At the HSE06 + SOC level, the ZnS1−xTex (x = 0.25)–ZnS1−xSex (x = 0.6875) heterointerface (substrate: ZnS0.5625Se0.4375(001)) shows an electron barrier from the first layer into the second of -0.0873 eV, a hole barrier from the first layer into the second of 0.346 eV, a theoretical first layer's gap of 2.30 eV and a theoretical second layer's gap of 2.56 eV. At the r2SCAN+rVV10 level, tetragonal TiAlN2(110) [rock salt (100)] with a cubic TiN(100) overlayer, lattice match 2 shows a work of separation of 3.47 J/m², a shortest distance across of 1.98 Å and a contact potential of 0.334 eV.